Relaxed structures from a DFT study of interstitial O near the interface of amorphous Al2O3 on bixbyite In2O3(001)

They can include metastable forms and reference structures, such as a clean host or a free molecule. Learned potentials proposed many of the starting structures, and made any amorphous part.

A periodic cell (Al88In96O277, charge +2), relaxed in HSE06:
461
Lattice="10.1571 10.1571 0 -10.1571 10.1571 0 0 0 26.5713" pbc="T T T"
O 2.096 4.469 0.001
O -8.544 11.287 0.003
O -1.29 16.437 0.047
O -3.42 14.286 0.074
O -3.731 3.965 0.172
O -6.284 9.432 0.342
O 1.961 14.617 0.254
O 3.866 9.465 0.396
In 0.205 4.936 0.981
In -7.495 7.734 0.965
In -2.276 2.701 1.123
In 2.604 7.855 1.121
In 0.168 9.859 1.075
In 0.147 15.075 1.135
In 0.229 19.964 1.093
In 2.753 2.813 1.16
In 5.323 5.485 1.229
In -2.556 7.723 1.156
In 7.678 7.749 1.236
In -2.192 12.851 1.214
In -4.802 5.416 1.278
In -4.936 10.675 1.323
In 5.295 10.727 1.275
In 2.74 12.941 1.257
O -0.835 1.237 2.078
O 1.21 6.437 2.114
O -3.831 9.093 2.124
O -0.853 11.397 2.122
O 6.326 9.086 2.152
O -5.901 14.188 2.158
O 1.228 16.578 2.167
O -6.138 6.782 2.338
O 4.199 14.189 2.259
O 4.016 6.798 2.418
O -8.419 9.151 2.421
O 1.648 9.218 2.445
O -1.372 4.148 2.451
O -3.363 6.333 2.531
O -1.085 8.654 2.451
O -1.368 14.294 2.531
O -3.363 16.473 2.519
O -1.048 18.833 2.513
O 1.401 3.677 2.557
O -6.506 11.521 2.551
O 3.661 11.487 2.569
O -3.652 11.881 2.578
O 6.502 11.893 2.639
O 1.386 13.777 2.693
In 2.677 5.251 3.327
In 7.831 10.301 3.347
In -2.329 10.27 3.356
In 2.677 15.396 3.355
In -0.15 2.7 3.641
In -4.636 7.748 3.69
In 0.456 7.752 3.677
In 5.532 7.77 3.704
In 0.511 17.912 3.685
In -5.234 12.847 3.759
In -0.15 12.848 3.754
In 4.927 12.836 3.791
In -2.345 5.214 4.05
In -7.492 10.32 4.003
In 2.67 10.331 4.042
In -2.359 15.389 4.089
O 1.362 1.736 4.801
O -1.06 6.811 4.804
O -6.147 8.733 4.756
O 4.004 8.742 4.768
O -3.369 9.184 4.849
O -3.707 13.831 4.818
O 6.46 13.846 4.826
O -1.04 16.966 4.809
O 3.67 4.137 4.873
O 1.72 6.364 4.863
O 6.799 9.197 4.865
O -1.404 11.435 4.87
O 8.771 11.454 4.851
O 1.36 11.864 4.87
O 3.673 14.293 4.929
O 1.741 16.519 4.899
O -0.925 4.039 5.234
O -3.828 6.435 5.234
O 6.334 6.44 5.241
O -8.891 9.131 5.214
O 1.248 9.113 5.209
O -6.049 11.499 5.264
O 4.107 11.502 5.298
O -0.951 14.197 5.29
In 0.159 0.517 6.218
In -2.363 2.707 6.228
In 2.692 2.71 6.228
In 0.157 5.586 6.233
In -7.477 7.787 6.236
In -2.408 7.773 6.228
In 2.674 7.782 6.224
In 7.768 7.793 6.226
In -4.93 9.973 6.218
In 5.236 9.974 6.231
In -4.93 15.062 6.246
In 0.159 10.65 6.253
In -2.38 12.855 6.251
In 2.702 12.87 6.266
In 5.235 15.065 6.26
In 0.163 15.752 6.252
O 1.28 4.055 7.202
O -6.054 6.448 7.203
O 4.097 6.442 7.188
O -0.979 9.117 7.175
O -3.815 11.522 7.178
O 6.356 11.528 7.177
O 1.278 14.212 7.217
O -0.965 19.293 7.172
O -6.511 9.217 7.544
O 3.643 9.208 7.547
O -1.028 1.742 7.63
O -3.345 4.129 7.557
O -1.42 6.36 7.553
O 1.336 6.82 7.637
O -3.751 8.758 7.618
O 6.413 8.76 7.626
O -8.436 11.449 7.569
O 1.721 11.442 7.596
O -1.036 11.882 7.644
O -3.359 14.289 7.554
O -1.422 16.53 7.558
O -6.125 13.828 7.653
O 4.04 13.836 7.688
O 1.34 16.983 7.654
In 2.685 5.25 8.437
In -2.405 10.324 8.409
In 7.763 10.338 8.404
In 2.688 15.41 8.45
In 0.502 2.714 8.767
In -5.294 7.803 8.761
In -0.206 7.786 8.767
In 4.863 7.801 8.756
In -4.588 12.868 8.778
In 0.499 12.866 8.777
In 5.584 12.867 8.785
In -0.205 17.955 8.77
In -2.383 5.25 9.101
In -7.484 10.333 9.107
In 2.681 10.327 9.119
In -2.389 15.414 9.097
O -3.741 6.828 9.83
O 6.413 6.83 9.829
O -1.035 3.672 9.877
O 1.328 8.762 9.884
O -1.433 9.213 9.928
O 8.726 9.223 9.926
O -3.369 11.451 9.929
O 6.8 11.454 9.935
O -6.145 11.9 9.927
O 4.02 11.897 9.931
O -1.046 13.831 9.863
O 1.328 18.931 9.889
O 1.711 4.136 9.981
O 3.635 6.393 9.956
O 1.708 14.292 9.985
O 3.636 16.556 9.966
O 1.25 1.375 10.346
O -3.784 4.076 10.304
O -0.962 6.438 10.327
O -6.079 9.164 10.311
O 4.085 9.159 10.316
O -3.796 14.23 10.296
O -0.966 16.601 10.326
O 1.253 11.525 10.357
In -2.369 2.726 11.287
In 2.674 2.693 11.347
In 0.144 4.89 11.311
In -4.909 5.615 11.282
In 5.247 5.614 11.277
In -7.481 7.834 11.303
In -2.436 7.793 11.275
In 2.678 7.828 11.3
In 7.721 7.805 11.271
In 0.116 10.001 11.3
In -4.967 10.695 11.316
In 5.196 10.702 11.321
In 2.678 12.848 11.347
In -2.379 12.877 11.274
In 0.135 15.047 11.302
In 0.113 20.172 11.302
O -3.875 9.141 12.208
O 6.287 9.153 12.22
O -6.028 14.205 12.177
O 4.129 14.209 12.169
O 1.23 16.596 12.345
O -0.981 1.387 12.382
O 1.237 6.435 12.35
O -0.989 11.531 12.365
O -3.361 6.372 12.601
O -1.069 8.771 12.629
O -3.745 11.966 12.617
O 6.416 11.985 12.623
O -1.408 14.282 12.624
O -3.361 16.534 12.588
O -1.073 18.945 12.626
O -1.394 4.133 12.651
O -6.14 6.882 12.68
O 4.026 6.886 12.676
O -8.49 9.203 12.657
O 1.669 9.194 12.652
O 1.351 13.816 12.748
O 1.369 3.665 12.767
O -6.552 11.479 12.842
O 3.617 11.477 12.841
In 2.747 5.284 13.395
In -2.49 10.287 13.409
In 7.668 10.303 13.427
In 2.725 15.439 13.385
In 0.375 7.744 13.788
In -5.243 12.893 13.834
In 4.916 12.914 13.839
In 0.378 17.917 13.779
In -0.166 2.745 13.925
In -4.659 7.758 13.917
In 5.515 7.758 13.911
In -0.174 12.887 13.902
In -2.291 15.47 14.134
In -2.289 5.318 14.158
In -7.622 10.233 14.278
In 2.553 10.223 14.263
O 3.94 4.347 14.837
O 3.812 14.42 14.817
O -1.242 17.138 14.848
O -1.252 6.986 14.88
O -3.198 8.967 14.856
O 6.971 8.964 14.867
O -6.021 9.064 14.97
O 4.162 9.07 14.979
O -3.462 13.719 15.032
O 1.04 1.416 15.088
O -3.439 3.594 15.085
O 1.045 11.556 15.069
O -4.055 6.162 15.244
O 6.143 6.175 15.242
O 2.116 6.268 15.242
O -1.498 11.276 15.184
O 8.661 11.281 15.204
O -4.389 11.407 15.2
O 5.798 11.443 15.182
O -0.843 14.305 15.319
O 2.103 16.427 15.259
O -0.804 4.163 15.365
O 1.101 8.895 15.421
O 1.076 19.054 15.438
Al -2.926 12.158 15.758
Al 7.252 12.18 15.791
Al 7.974 8.048 15.922
Al -2.204 8.071 15.931
Al 4.777 10.336 16.049
Al -0.047 0.159 16.09
Al -5.419 10.305 16.076
Al -0.039 10.323 16.075
Al -4.164 4.751 16.239
Al -4.224 14.873 16.162
Al 3.078 4.963 16.292
O -6.844 11.335 16.269
O 3.33 11.328 16.26
Al 3.017 15.078 16.284
O 1.639 3.885 16.439
O 1.565 14.012 16.423
Al 1.706 7.335 16.637
Al 1.888 2.089 16.742
Al 0.086 4.779 16.739
Al 1.89 12.234 16.711
Al 0.01 14.913 16.712
Al 1.617 17.439 16.667
O -1.046 9.047 16.895
O -1.057 19.195 16.912
O 4.609 14.254 17.125
O 0.178 6.506 17.22
O -5.553 14.241 17.156
O 0.054 16.642 17.211
O -3.158 7.623 17.344
O -2.774 15.003 17.335
O -2.725 4.897 17.392
O 7.025 7.612 17.353
O 0.606 1.056 17.529
O 5.64 9.989 17.523
O 0.602 11.231 17.521
O -2.893 12.204 17.527
O 3.035 6.245 17.579
O -4.656 9.888 17.583
O 7.322 12.249 17.566
O 2.79 16.25 17.652
O 1.44 8.558 17.973
O 1.392 18.618 18.036
Al -0.304 8.128 18.31
O -0.448 14.073 18.302
Al -0.377 18.226 18.339
Al -2.165 3.518 18.41
O -0.389 3.96 18.358
Al -2.625 6.345 18.378
Al -2.221 13.63 18.373
Al -2.753 16.417 18.367
O 2.397 2.772 18.514
Al 5.865 8.433 18.462
O 2.426 12.911 18.465
Al 4.145 13.341 18.55
Al -4.368 8.294 18.569
Al -6.046 13.369 18.583
Al -3.683 10.959 18.671
Al 6.533 11.017 18.719
O 4.186 8.218 18.938
O -6.068 7.952 18.992
O 5.905 6.474 19.241
Al 3.799 6.411 19.271
Al 2.574 8.743 19.28
Al -9.437 10.797 19.253
Al 0.722 10.857 19.259
Al 1.055 13.727 19.319
Al 1.053 3.53 19.447
O -3.977 6.594 19.416
O -1.302 6.969 19.404
Al -7.619 8.656 19.352
O -5.165 11.986 19.378
O 4.997 11.966 19.4
Al 3.297 16.336 19.403
O -1.449 17.036 19.44
O -3.38 9.405 19.568
O 6.815 9.413 19.577
O -0.442 9.519 19.595
O -0.459 19.626 19.608
O -3.252 3.889 19.725
O 4.166 4.569 19.706
O -7.731 10.366 19.743
O -3.287 14.091 19.693
O 4.248 14.697 19.66
O 2.411 10.415 19.797
O -2.473 11.598 19.992
O 2.202 7.229 20.087
O 7.703 11.586 20.08
O 0.242 2.106 20.169
O 0.274 12.346 20.167
O 1.832 14.993 20.264
O 2.05 17.433 20.32
O 1.772 4.681 20.591
Al -4.266 5.283 20.579
Al -1.966 9.83 20.617
Al -4.313 15.423 20.614
Al 8.219 9.804 20.654
Al -6.272 11.11 20.735
Al 3.903 11.159 20.785
Al -3.737 12.688 20.836
Al 6.447 12.708 20.925
O -5.929 6.213 21.226
O 4.361 6.335 21.213
Al -1.719 6.801 21.184
Al -1.678 16.873 21.245
Al 3.545 4.162 21.438
Al 1.503 6.284 21.381
Al 3.642 14.382 21.424
Al -0.958 2.213 21.549
Al -0.944 12.42 21.522
O -7.123 12.531 21.466
O 3.061 12.607 21.542
O -2.92 5.673 21.731
O -4.653 11.327 21.683
Al 1.589 16.27 21.655
O 7.89 8.329 21.789
O -2.339 8.38 21.776
O -6.447 9.443 21.769
O 3.711 9.464 21.8
O 5.502 11.353 21.757
O -4.79 14.043 21.778
O 5.405 14.075 21.789
O -3.005 15.849 21.798
O -0.206 6.15 21.886
O 9.109 10.648 22.047
O -1.035 10.695 21.987
O -2.447 13.13 22.003
O -0.204 16.197 21.994
O -2.437 2.937 22.116
Al -6.233 7.668 22.194
Al 3.956 7.706 22.206
O 0.126 3.344 22.479
O 0.065 13.496 22.57
O 2.292 7.279 22.7
O 2.434 14.807 22.7
Al 1.788 2.709 22.802
Al 1.778 13.002 22.823
O -8.713 11.015 22.89
O 2.328 17.473 22.874
O 2.711 4.379 22.998
O 1.469 11.091 22.999
Al -3.353 14.274 23.04
Al -3.278 4.22 23.082
Al -7.25 10.097 23.191
Al 2.917 10.127 23.219
Al -0.299 4.936 23.263
Al -3.278 8.28 23.327
Al 7.039 8.281 23.354
Al 10.119 10.173 23.409
Al -0.057 10.253 23.371
Al -4.474 11.279 23.41
Al -0.349 15.072 23.418
O -4.994 7.71 23.487
O 5.279 7.765 23.506
Al 5.717 11.313 23.499
O 0.063 8.591 23.929
O -3.306 9.999 23.986
O 6.91 9.983 24.013
O 0.045 18.668 23.974
O -1.773 4.688 24.127
O -6.072 11.038 24.111
O -3.892 12.778 24.095
O -1.957 14.813 24.148
O -4.064 5.383 24.175
O 4.098 11.015 24.161
O 6.126 12.861 24.18
O 0.806 5.782 24.39
O -2.246 7.422 24.44
Al 1.612 7.632 24.393
O -4.606 15.285 24.355
O -2.263 17.377 24.461
O 1.607 2.923 24.579
O 2.598 9.156 24.611
O 1.664 13.261 24.604
O 0.743 15.954 24.571
Al 1.716 17.844 24.557
O -7.696 9.327 24.662
O -0.674 0.973 24.826
Al 2.263 4.655 24.781
O -0.71 11.234 24.751
Al -5.368 6.32 24.9
O 3.122 6.452 24.91
Al 5.015 6.768 24.961
Al 2.289 14.987 25.127
Al -2.682 5.831 25.22
O -5.527 14.489 25.181
Al -2.281 10.578 25.339
O 4.08 14.716 25.287
Al -0.76 7.829 25.407
Al 7.921 10.449 25.425
O 3.079 16.919 25.438
Al -0.732 17.839 25.415
Al -2.616 15.758 25.536
Al 0.443 2.158 25.616
Al 0.478 12.372 25.565
Al 5.236 13.407 25.59
Al -6.935 10.586 25.745
Al -4.458 13.037 25.74
Al 3.221 10.563 25.76
O 3.701 6.734 26.21
O 0.906 7.958 26.227
O -4.157 6.704 26.293
O 6.225 6.729 26.305
O 8.59 9.063 26.327
O -1.573 9.237 26.321
O 0.869 18.201 26.334
O -3.296 11.56 26.389
O 4.198 12.131 26.447
O -1.376 6.371 26.513
O 1.561 11.229 26.486
O -5.87 12.106 26.456
O -0.544 3.219 26.556
O 6.961 11.299 26.556
O -0.541 13.354 26.565

A periodic cell (Al88In96O277, charge +1, net moment 1 μB), relaxed in HSE06:
461
Lattice="10.1571 10.1571 0 -10.1571 10.1571 0 0 0 26.5713" pbc="T T T"
O -8.57 11.266 0.017
O -0.556 13.338 0.011
O 2.017 4.455 0.059
O -3.568 14.221 0.145
O -3.736 3.953 0.187
O 1.951 14.622 0.254
O -6.295 9.401 0.368
O 3.845 9.479 0.408
In 0.166 4.931 1.001
In -7.503 7.724 0.971
In -2.287 2.684 1.132
In 2.607 7.839 1.1
In 0.169 9.879 1.087
In 0.108 15.087 1.094
In 0.217 19.955 1.094
In 2.729 2.796 1.19
In 5.303 5.478 1.197
In -2.547 7.723 1.157
In 7.654 7.727 1.198
In -2.251 12.856 1.19
In 2.727 12.936 1.249
In -4.802 5.412 1.277
In -4.925 10.66 1.321
In 5.289 10.718 1.272
O -0.847 1.226 2.096
O 1.195 6.432 2.125
O -3.831 9.074 2.133
O -0.874 11.403 2.125
O 6.324 9.085 2.151
O -5.94 14.194 2.184
O 1.209 16.565 2.161
O -6.145 6.769 2.345
O 4.191 14.185 2.254
O 4.003 6.796 2.411
O -8.437 9.139 2.435
O 1.648 9.212 2.439
O -1.389 4.14 2.46
O -3.363 6.328 2.532
O -1.087 8.657 2.46
O -1.386 14.292 2.517
O -3.384 16.469 2.523
O -1.066 18.81 2.5
O 1.381 3.661 2.596
O -6.514 11.503 2.568
O 3.654 11.487 2.569
O -3.668 11.864 2.61
O 6.494 11.884 2.641
O 1.38 13.765 2.688
In 2.669 5.244 3.323
In 7.824 10.281 3.341
In 2.658 15.384 3.343
In -2.338 10.27 3.357
In -0.165 2.685 3.653
In -4.642 7.741 3.687
In 0.456 7.748 3.672
In 5.526 7.758 3.689
In -0.168 12.844 3.729
In 0.495 17.902 3.676
In -5.248 12.844 3.758
In 4.918 12.831 3.783
In -7.501 10.309 4.007
In 2.664 10.326 4.034
In -2.352 5.209 4.054
In -2.373 15.384 4.072
O 1.35 1.721 4.817
O -1.062 6.805 4.808
O -6.15 8.724 4.761
O 4.001 8.737 4.766
O -3.718 13.828 4.823
O 6.45 13.839 4.828
O -1.049 16.959 4.812
O 3.658 4.133 4.891
O 1.718 6.358 4.869
O -3.374 9.179 4.855
O 6.792 9.188 4.867
O -1.41 11.429 4.876
O 8.756 11.439 4.86
O 1.349 11.861 4.863
O 3.664 14.289 4.926
O 1.732 16.51 4.895
O -0.936 4.032 5.244
O -3.833 6.43 5.237
O 6.326 6.436 5.247
O -8.9 9.118 5.221
O 1.246 9.109 5.21
O -6.058 11.494 5.277
O 4.1 11.497 5.297
O -0.959 14.192 5.28
In 0.152 0.507 6.221
In -2.372 2.698 6.228
In 2.687 2.704 6.23
In 0.156 5.582 6.23
In -7.483 7.779 6.23
In -2.41 7.771 6.224
In 2.672 7.777 6.219
In 7.759 7.783 6.222
In -4.934 9.969 6.216
In 5.232 9.967 6.223
In 0.154 10.65 6.244
In -2.385 12.853 6.244
In -4.936 15.056 6.244
In 0.155 15.744 6.242
In 2.693 12.866 6.255
In 5.227 15.058 6.253
O 1.274 4.051 7.207
O -6.058 6.442 7.202
O 4.093 6.438 7.193
O -0.98 9.116 7.176
O -3.818 11.517 7.182
O 6.348 11.522 7.179
O 1.272 14.208 7.215
O -0.973 19.286 7.175
O -6.515 9.209 7.546
O 3.64 9.204 7.546
O -1.035 1.736 7.636
O -3.351 4.125 7.558
O -1.422 6.359 7.555
O 1.334 6.816 7.639
O -3.752 8.754 7.621
O 6.409 8.756 7.628
O -8.441 11.444 7.578
O 1.717 11.44 7.594
O -1.04 11.881 7.645
O -3.362 14.284 7.558
O -1.424 16.525 7.56
O -6.13 13.825 7.663
O 4.033 13.83 7.686
O 1.336 16.976 7.653
In 2.683 5.247 8.436
In -2.406 10.323 8.406
In 7.757 10.331 8.402
In 2.684 15.406 8.444
In 0.5 2.71 8.766
In -5.296 7.799 8.757
In -0.207 7.785 8.763
In 4.861 7.797 8.753
In -4.587 12.865 8.777
In 0.497 12.863 8.772
In 5.581 12.866 8.781
In -0.207 17.951 8.766
In -2.385 5.249 9.097
In -7.482 10.33 9.107
In 2.68 10.325 9.113
In -2.391 15.41 9.095
O -3.742 6.828 9.832
O 6.413 6.829 9.832
O -1.035 3.672 9.876
O 1.328 8.761 9.884
O -1.433 9.213 9.929
O 8.726 9.221 9.927
O -3.368 11.449 9.933
O 6.799 11.453 9.935
O -6.143 11.897 9.93
O 4.019 11.894 9.929
O -1.044 13.83 9.864
O 1.327 18.928 9.888
O 1.711 4.134 9.983
O 3.634 6.391 9.959
O 1.708 14.29 9.983
O 3.635 16.553 9.964
O -3.784 4.075 10.303
O -0.962 6.438 10.328
O -6.075 9.162 10.312
O 4.085 9.158 10.315
O -3.793 14.229 10.299
O -0.967 16.6 10.327
O 1.253 1.373 10.351
O 1.254 11.524 10.355
In -2.368 2.726 11.283
In 2.678 2.693 11.347
In 0.146 4.89 11.308
In -4.907 5.617 11.28
In 5.248 5.614 11.277
In -7.477 7.833 11.3
In -2.433 7.794 11.275
In 2.681 7.827 11.299
In 7.723 7.805 11.271
In 0.118 10.001 11.298
In -4.964 10.696 11.318
In 5.197 10.701 11.319
In 2.679 12.848 11.343
In -2.377 12.876 11.275
In 0.137 15.046 11.299
In 0.116 20.17 11.3
O -3.87 9.143 12.212
O 6.291 9.154 12.219
O -6.024 14.205 12.175
O 4.131 14.21 12.163
O 1.239 6.435 12.35
O 1.234 16.597 12.342
O -0.979 1.387 12.378
O -0.985 11.532 12.366
O -1.392 4.133 12.65
O -3.357 6.373 12.602
O -1.065 8.773 12.629
O 1.676 9.196 12.649
O -3.741 11.969 12.622
O 6.419 11.987 12.62
O -1.406 14.283 12.626
O -3.358 16.535 12.591
O -1.067 18.945 12.625
O -6.134 6.884 12.679
O 4.029 6.885 12.677
O -8.482 9.205 12.655
O 1.353 13.817 12.744
O 1.37 3.664 12.763
O -6.544 11.479 12.844
O 3.622 11.478 12.837
In 2.748 5.282 13.393
In -2.485 10.291 13.412
In 7.672 10.306 13.424
In 2.729 15.439 13.379
In 0.384 7.748 13.788
In -5.237 12.894 13.842
In 4.921 12.916 13.836
In 0.387 17.92 13.777
In -0.161 2.746 13.923
In -4.652 7.758 13.92
In 5.521 7.756 13.913
In -0.17 12.89 13.903
In -2.286 15.472 14.137
In -2.28 5.321 14.157
In -7.609 10.234 14.28
In 2.559 10.226 14.261
O 3.919 4.324 14.83
O 3.817 14.418 14.808
O -1.235 17.143 14.844
O -1.242 6.988 14.878
O -3.187 8.967 14.857
O 6.981 8.966 14.863
O -6.007 9.066 14.978
O 4.172 9.074 14.974
O -3.45 13.721 15.048
O 1.053 1.424 15.085
O -3.429 3.599 15.083
O 1.054 11.564 15.064
O -4.046 6.165 15.249
O 6.139 6.165 15.243
O 2.131 6.276 15.24
O -1.489 11.281 15.187
O 8.672 11.288 15.199
O -4.376 11.408 15.205
O 5.808 11.446 15.177
O 2.122 16.435 15.249
O -0.83 14.315 15.317
O -0.793 4.168 15.362
O 1.11 8.903 15.414
O 1.09 19.063 15.429
Al -2.915 12.159 15.77
Al 7.262 12.185 15.787
Al -2.188 8.076 15.932
Al 7.994 8.062 15.92
Al 4.787 10.339 16.045
Al -0.028 0.172 16.087
Al -5.405 10.308 16.084
Al -0.025 10.329 16.073
Al -4.143 4.755 16.246
Al -4.189 14.877 16.191
Al 3.092 4.965 16.291
O -6.833 11.336 16.267
O 3.339 11.332 16.251
Al 3.034 15.081 16.277
O 1.648 3.893 16.439
O 1.579 14.019 16.414
Al 1.72 7.332 16.642
Al 1.905 2.099 16.744
Al 0.095 4.782 16.74
Al 1.902 12.242 16.709
Al 0.025 14.921 16.711
Al 1.641 17.443 16.663
O -1.031 9.053 16.893
O -1.037 19.208 16.906
O 4.623 14.254 17.117
O 0.188 6.51 17.217
O -5.536 14.245 17.155
O 0.078 16.651 17.198
O -3.134 7.628 17.349
O 7.047 7.617 17.342
O -2.744 15.012 17.348
O -2.706 4.901 17.394
O 0.624 1.067 17.528
O 5.653 9.988 17.514
O 0.615 11.238 17.515
O -2.874 12.213 17.54
O 3.047 6.247 17.578
O -4.63 9.902 17.588
O 7.331 12.256 17.558
O 2.816 16.258 17.64
O 1.452 8.563 17.965
O 1.419 18.629 18.022
Al -0.29 8.137 18.313
O -0.428 14.086 18.303
Al -0.349 18.245 18.333
Al -2.148 3.516 18.413
O -0.374 3.965 18.358
Al -2.602 6.349 18.384
Al -2.199 13.635 18.392
Al -2.718 16.435 18.37
O 2.413 2.784 18.512
Al 5.881 8.429 18.46
O 2.438 12.921 18.457
Al 4.159 13.346 18.546
Al -4.341 8.308 18.572
Al -6.028 13.382 18.594
Al -3.675 10.982 18.695
Al 6.54 11.021 18.713
O 4.197 8.226 18.927
O -6.044 7.965 18.977
O 5.931 6.49 19.227
Al 3.81 6.42 19.278
Al -7.593 8.671 19.341
Al 2.587 8.751 19.274
Al -9.413 10.817 19.256
Al 0.732 10.867 19.255
Al 1.072 13.735 19.325
O -3.956 6.605 19.416
O -1.279 6.973 19.41
O -5.159 11.99 19.381
O 5.005 11.966 19.386
Al 3.321 16.345 19.394
O -1.407 17.065 19.424
Al 1.073 3.546 19.45
O -3.363 9.424 19.578
O 6.834 9.419 19.564
O -0.431 9.529 19.59
O -0.435 19.646 19.597
O -3.234 3.899 19.724
O 4.182 4.584 19.709
O -7.711 10.378 19.742
O -3.27 14.095 19.701
O 4.274 14.704 19.651
O 2.42 10.425 19.781
O -2.458 11.622 20.021
O 2.208 7.237 20.076
O 7.71 11.596 20.063
O 0.259 2.125 20.169
O 0.277 12.352 20.154
O 1.866 15.006 20.247
O 2.076 17.447 20.302
O 1.79 4.696 20.59
Al -4.246 5.294 20.58
Al -1.946 9.844 20.629
Al 8.241 9.826 20.642
Al -4.279 15.454 20.623
Al -6.249 11.123 20.747
Al 3.919 11.163 20.779
Al -3.715 12.727 20.885
Al 6.474 12.717 20.925
O -5.903 6.229 21.213
O 4.39 6.374 21.194
Al -1.691 6.806 21.197
Al -1.623 16.906 21.236
Al 3.576 4.167 21.45
Al 1.525 6.295 21.382
Al 3.665 14.382 21.413
Al -0.945 12.435 21.525
O -7.104 12.543 21.464
O 3.079 12.612 21.527
Al -0.917 2.233 21.569
Al 1.636 16.289 21.642
O -2.9 5.681 21.73
O -4.64 11.359 21.705
O 5.52 11.367 21.749
O -2.937 15.877 21.744
O -2.314 8.389 21.779
O 7.919 8.36 21.769
O -6.417 9.456 21.768
O 3.715 9.489 21.782
O -4.766 14.088 21.787
O 5.427 14.084 21.785
O -0.18 6.156 21.899
O -1.013 10.705 21.988
O 9.14 10.666 22.034
O -0.147 16.228 21.978
O -2.409 2.948 22.113
O -2.439 13.146 22.06
Al -6.192 7.682 22.191
Al 3.979 7.732 22.203
O 0.161 3.353 22.493
O 0.11 13.513 22.515
O 2.314 7.298 22.685
O 2.465 14.812 22.684
Al 1.824 2.719 22.824
Al 1.8 13.004 22.814
O -8.683 11.019 22.891
O 2.371 17.486 22.861
O 2.74 4.377 23.004
O 1.483 11.103 23
Al -3.249 4.231 23.082
Al -3.318 14.361 23.102
Al -7.225 10.094 23.201
Al 2.927 10.133 23.215
Al -0.244 4.945 23.29
Al -3.253 8.304 23.332
Al 7.038 8.317 23.322
Al -0.014 0.026 23.404
Al -0.041 10.257 23.378
Al -4.462 11.314 23.438
Al -0.258 15.082 23.394
O -4.961 7.719 23.487
O 5.28 7.828 23.488
Al 5.725 11.327 23.494
O 0.086 8.593 23.929
O -3.285 10.021 23.982
O 6.926 10.014 23.993
O 0.086 18.683 23.967
O -1.742 4.706 24.123
O -6.06 11.035 24.129
O -3.952 12.829 24.137
O -1.807 14.805 24.146
O -4.04 5.39 24.176
O 4.104 11.031 24.154
O 6.141 12.874 24.177
O -4.187 15.472 24.306
O 0.863 5.783 24.404
O -2.225 7.438 24.445
Al 1.646 7.614 24.39
O -2.219 17.456 24.422
O 0.819 15.987 24.547
Al 1.738 17.828 24.548
O 1.623 2.916 24.598
O 2.604 9.167 24.606
O 1.648 13.287 24.593
O -7.672 9.313 24.666
O -0.669 0.987 24.808
Al 2.37 4.617 24.839
O -0.706 11.236 24.752
Al -5.344 6.324 24.904
O 3.175 6.455 24.886
Al 5.088 6.705 24.9
Al 2.313 15 25.138
Al -2.658 5.846 25.214
O 4.098 14.714 25.291
Al -0.727 7.832 25.409
Al 7.929 10.463 25.414
Al -2.274 10.575 25.359
O -5.972 14.327 25.439
Al -2.652 15.852 25.356
O 3.111 16.92 25.442
Al -0.713 17.869 25.409
Al 0.444 2.162 25.623
Al 0.467 12.389 25.562
Al 5.247 13.398 25.595
Al -4.62 13.107 25.734
Al -6.94 10.562 25.77
Al 3.219 10.564 25.756
O 3.76 6.765 26.175
O 0.935 7.947 26.222
O -4.135 6.702 26.297
O 6.25 6.783 26.328
O 8.613 9.091 26.327
O -1.541 9.23 26.327
O 0.881 18.195 26.334
O -3.309 11.496 26.422
O 4.196 12.131 26.445
O -1.363 6.371 26.516
O 1.56 11.246 26.482
O 6.952 11.295 26.547
O -5.909 12.031 26.5
O -0.569 3.202 26.563
O -1.302 16.442 26.556
